When a gain peak (mostly the symmetric C-H stretch of CH2 bonded to C and N) in the infrared difference spectrum (after less before, reacting groups only, field normal to the surface, 20 cm-1 line width) of the step O-SiMe3* + SiH2(NEt2)2 → O-SiH2(NEt2)* + SiMe3(NEt2) (earlier: SiMe3(NMe2) binds at O-H and loses NMe2 as HNMe2) on α-cristobalite SiO₂(101) surface with 4.9 single silanol groups per nm² (in-plane cell area of 1.6 nm²) is calculated with r²SCAN+rVV10 (remark: such values missed their lab check in r2SCAN+rVV10; the product may have lower forms), the ν̃_harm is 3024 cm⁻¹.